Calculated properties

When Al3GaN4 (P-43m) is calculated with PET-MAD-S 1.6 (machine-learned potential), the excess enthalpy over a mechanical mixture of F4̄3m GaN and F4̄3m AlN is -2.558 meV/atom.

We ran GGA-PBE on CuAu-ordered Al₀.₅Ga₀.₅N (remark: doubtful: it includes the strain energy of another functional's geometry) and found that its excess enthalpy over a mechanical mixture of F4̄3m GaN and F4̄3m AlN is 1.994 meV/atom.